DFT results

- N2H4* → NH2NH* + H* on Mo(110) precovered with 10.7 O/nm², surface cell area 1.12 nm²: harmonic transition-state theory on r2SCAN+rVV10//rev-vdW-DF2 (remark: the same calculation in rev-vdW-DF2 missed its lab check on clean surfaces' barriers; the layer has a lower arrangement that the search missed; the barrier may be too high, as the path starts above the reactants' lowest state; any barrier to entering the layer is left out) log10 of the reactive sticking coefficient at 300 °C, neglecting site blocking by the layer 0.0